Simulation summary

formula & space group & system & functional & mean IS (vs. CaSnO$_{3}$ or SnO$_{2}$) [mm/s] \\
\hline
Pd$_{4}$Sn$_{3}$ & I4/mmm & 119Sn Mössbauer spectroscopy & DFT-r2SCAN & 1.96 \\
Sn$_{4}$SbTeSe$_{2}$ & P2/m & 119Sn Mössbauer spectroscopy & r²SCAN+rVV10 & 3.24 \\
Ca$_{2}$CuSn$_{2}$ & C2/m & 119Sn Mössbauer spectroscopy & DFT-r2SCAN & 1.91 \\
CrPt$_{2}$Sn$_{4}$ & R-3m & 119Sn Mössbauer spectroscopy & DFT-r2SCAN & 1.92 \\